First-principles data

reaction Ru(PhEt)(chd)* → Ru(cyclo[CH2CHCHCHCHCH])(PhEt)* + H* on Ru(0001) precovered with 7.5 NH per nm², 1.59 nm² cell, PhEt: ethylbenzene, chd: 1,3-cyclohexadiene / optB88-vdW//rev-vdW-DF2 (remark: the same calculation in rev-vdW-DF2 missed its lab check on clean surfaces' barriers; it binds differently on the clean surface) / energy of the transition state less that on the clean surface, both relative to the gas 0.53 eV